Computed values

Q: What does binary-encounter-Bethe (BEB) theory on Hartree-Fock orbitals with an ωB97M-V threshold give for gaseous HfEtCl (name: chloro(ethyl)hafnium) (remark: not checked against measurements; Hartree-Fock's electronic state may differ from DFT's; the spin-orbit correction may lower a closed shell slightly too much)?
A: The total electron-impact ionization cross section at 50 eV is 13.6 Å², the total electron-impact ionization cross section at 70 eV is 13.9 Å², the total electron-impact ionization cross section at 100 eV is 13.2 Å², the total electron-impact ionization cross section at 200 eV is 10.1 Å², the total electron-impact ionization cross section at 500 eV is 5.80 Å² and the total electron-impact ionization cross section at 1000 eV is 3.49 Å².

Task: estimate the binary-encounter-Bethe (BEB) theory on Hartree-Fock orbitals with an ωB97M-V threshold result for gaseous WCp (name: (cyclopentadienyl)tungsten) (remark: not checked against measurements; Hartree-Fock's electronic state may differ from DFT's; a ground state's spin is unsure; a structure keeps a stray imaginary mode).
Answer: total electron-impact ionization cross section at 50 eV 17.4 Å², total electron-impact ionization cross section at 70 eV 17.7 Å², total electron-impact ionization cross section at 100 eV 16.8 Å², total electron-impact ionization cross section at 200 eV 13.0 Å², total electron-impact ionization cross section at 500 eV 7.51 Å² and total electron-impact ionization cross section at 1000 eV 4.53 Å²

Q: What does binary-encounter-Bethe (BEB) theory on Hartree-Fock orbitals with an ωB97M-V threshold give for gaseous Hf(MeCp)(NMe2)3 (name: tris(dimethylamido)(methylcyclopentadienyl)hafnium) (remark: not checked against measurements; Hartree-Fock's electronic state may differ from DFT's)?
A: The total electron-impact ionization cross section at 50 eV is 38.3 Å², the total electron-impact ionization cross section at 70 eV is 40.7 Å², the total electron-impact ionization cross section at 100 eV is 39.8 Å², the total electron-impact ionization cross section at 200 eV is 31.7 Å², the total electron-impact ionization cross section at 500 eV is 18.6 Å² and the total electron-impact ionization cross section at 1000 eV is 11.3 Å².

Task: estimate the binary-encounter-Bethe (BEB) theory on Hartree-Fock orbitals with an ωB97M-V threshold result for gaseous PhNHMe (name: N-methylaniline) (remark: not checked against measurements).
Answer: total electron-impact ionization cross section at 50 eV 16.7 Å², total electron-impact ionization cross section at 70 eV 17.7 Å², total electron-impact ionization cross section at 100 eV 17.3 Å², total electron-impact ionization cross section at 200 eV 13.7 Å², total electron-impact ionization cross section at 500 eV 8.04 Å² and total electron-impact ionization cross section at 1000 eV 4.88 Å²

Q: What does binary-encounter-Bethe (BEB) theory on Hartree-Fock orbitals with an ωB97M-V threshold give for gaseous Ru(CO)3(CNMe) (name: tricarbonyl(methyl isocyanide)ruthenium) (remark: not checked against measurements; Hartree-Fock's electronic state may differ from DFT's)?
A: The total electron-impact ionization cross section at 50 eV is 17.4 Å², the total electron-impact ionization cross section at 70 eV is 19.1 Å², the total electron-impact ionization cross section at 100 eV is 19.3 Å², the total electron-impact ionization cross section at 200 eV is 16.2 Å², the total electron-impact ionization cross section at 500 eV is 9.92 Å² and the total electron-impact ionization cross section at 1000 eV is 6.13 Å².

Q: What does binary-encounter-Bethe (BEB) theory on Hartree-Fock orbitals with an ωB97M-V threshold give for gaseous Ge(SH) (name: (sulfanyl)germanium) (remark: not checked against measurements)?
A: The total electron-impact ionization cross section at 50 eV is 8.37 Å², the total electron-impact ionization cross section at 70 eV is 8.15 Å², the total electron-impact ionization cross section at 100 eV is 7.40 Å², the total electron-impact ionization cross section at 200 eV is 5.32 Å², the total electron-impact ionization cross section at 500 eV is 2.89 Å² and the total electron-impact ionization cross section at 1000 eV is 1.70 Å².

Q: What does binary-encounter-Bethe (BEB) theory on Hartree-Fock orbitals with an ωB97M-V threshold give for gaseous W(CO)(N2) (name: carbonyl(dinitrogen)tungsten) (remark: not checked against measurements; Hartree-Fock's electronic state may differ from DFT's; a ground state's spin is unsure)?
A: The total electron-impact ionization cross section at 50 eV is 10.7 Å², the total electron-impact ionization cross section at 70 eV is 11.4 Å², the total electron-impact ionization cross section at 100 eV is 11.1 Å², the total electron-impact ionization cross section at 200 eV is 9.07 Å², the total electron-impact ionization cross section at 500 eV is 5.46 Å² and the total electron-impact ionization cross section at 1000 eV is 3.35 Å².

Task: estimate the binary-encounter-Bethe (BEB) theory on Hartree-Fock orbitals with an ωB97M-V threshold result for gaseous InH2(PH3) (name: dihydrido(phosphine)indium) (remark: not checked against measurements).
Answer: total electron-impact ionization cross section at 50 eV 9.92 Å², total electron-impact ionization cross section at 70 eV 10.0 Å², total electron-impact ionization cross section at 100 eV 9.44 Å², total electron-impact ionization cross section at 200 eV 7.28 Å², total electron-impact ionization cross section at 500 eV 4.27 Å² and total electron-impact ionization cross section at 1000 eV 2.60 Å²